Simulation summary

Task: estimate the transition-state theory on rev-vdW-DF2 with r2SCAN+rVV10's prefactor result for a single Mg adatom on bare NiAl(110) (remark: the same calculation in r2SCAN+rVV10 missed its lab check on barriers).
Answer: surface-diffusion hop rate per path, second-lowest-barrier direction, 25 °C 11000 s⁻¹, surface-diffusion hop rate per path, second-lowest-barrier direction, 100 °C 550000 s⁻¹, surface-diffusion hop rate per path, second-lowest-barrier direction, 250 °C 5e+07 s⁻¹ and surface-diffusion hop rate per path, second-lowest-barrier direction, 400 °C 6.1e+08 s⁻¹

Task: estimate the transition-state theory on HSE06//r2SCAN+rVV10 with r2SCAN+rVV10's prefactor result for a single Ag adatom on bare wurtzite ZnO(10-10) (remark: the same calculation in r2SCAN+rVV10 missed its lab check on barriers).
Answer: surface-diffusion hop rate per path, second-lowest-barrier direction, 25 °C 270000 s⁻¹, surface-diffusion hop rate per path, second-lowest-barrier direction, 100 °C 6.1e+06 s⁻¹, surface-diffusion hop rate per path, second-lowest-barrier direction, 250 °C 2.1e+08 s⁻¹ and surface-diffusion hop rate per path, second-lowest-barrier direction, 400 °C 1.5e+09 s⁻¹

Task: estimate the transition-state theory on PBEsol result for a F monomer on bare InAs(110) (remark: the same calculation in r2SCAN+rVV10 missed its lab check on barriers; the search for paths was incomplete; the prefactor is assumed, and may be tenfold off).
Answer: surface-diffusion hop rate per path, second-lowest-barrier direction, 25 °C 250 s⁻¹, surface-diffusion hop rate per path, second-lowest-barrier direction, 100 °C 38000 s⁻¹, surface-diffusion hop rate per path, second-lowest-barrier direction, 250 °C 1.3e+07 s⁻¹ and surface-diffusion hop rate per path, second-lowest-barrier direction, 400 °C 3.5e+08 s⁻¹

Q: What does transition-state theory on r2SCAN+rVV10 give for a single Pb adatom on the Cu(110) surface (remark: this method missed its lab check on barriers)?
A: The surface-diffusion hop rate per path, second-lowest-barrier direction, 25 °C is 1.1e-06 s⁻¹, the surface-diffusion hop rate per path, second-lowest-barrier direction, 100 °C is 0.0049 s⁻¹, the surface-diffusion hop rate per path, second-lowest-barrier direction, 250 °C is 70 s⁻¹ and the surface-diffusion hop rate per path, second-lowest-barrier direction, 400 °C is 14000 s⁻¹.

Task: estimate the transition-state theory on RPBE with r2SCAN+rVV10's prefactor result for a single C adatom on bare NiSi(010), in the setting Pnma, whose b is the shortest axis (remark: the same calculation in r2SCAN+rVV10 missed its lab check on barriers; the thin slab distorts; the surface is metastable, as it has a lower form; the prefactor is assumed, and may be tenfold off).
Answer: surface-diffusion hop rate per path, second-lowest-barrier direction, 25 °C 4.9e-12 s⁻¹, surface-diffusion hop rate per path, second-lowest-barrier direction, 100 °C 4.1e-07 s⁻¹, surface-diffusion hop rate per path, second-lowest-barrier direction, 250 °C 0.18 s⁻¹ and surface-diffusion hop rate per path, second-lowest-barrier direction, 400 °C 240 s⁻¹